pristine monoclinic HfO2(001), Cl atom (bonded to Ti, and to Hf of the surface) of intact adsorbed TiCl4, surface concentration Γ = 0.95 nm⁻² by HSE06 ΔSCF on r2SCAN+rVV10 geometries (remark: its lab check passed, but had no case like this; the surface is metastable, as it has a lower form; at best metastable, as a reacted form is lower) => EB(Cl 2p3/2) (adsorbate-free surface E_vac = 0, calibrated to one experimental line) 204.98 eV
hydroxylated α-Al2O3 (0001) facet with bridge-bonded OH at a surface concentration of 15.3/nm², Cl atom (in Cl3Ta; bonded to Ta; accepting an H bond from O; one of 2 alike) of the adsorbed product of the step O-H* + O-TaCl4* → (O)2TaCl3* + HCl (earlier: TaCl5 binds at O-H and loses Cl as HCl), surface concentration Γ = 0.73 nm⁻² by HSE06 ΔSCF on r2SCAN+rVV10 geometries (remark: its lab check passed, but had no case like this; the product may have lower forms) => EB(Cl 2p3/2) (adsorbate-free surface E_vac = 0, calibrated to one experimental line) 202.61 eV
Si(100)-(2×1), with one OH and one H on each dimer, and every OH on the same side of the row, Cl atom (bonded to Si of the surface) of reacted SnCl4 (split into Cl3Sn (on Si) and Cl (on Si)), coverage 0.85 per nm² by PBEsol ΔSCF on r2SCAN+rVV10 geometries (remark: its lab check passed, but had no case like this; the surface is metastable, as it has a lower form; other products may be lower) => EB(Cl 2p3/2) (adsorbate-free surface E_vac = 0, calibrated to one experimental line) 203.66 eV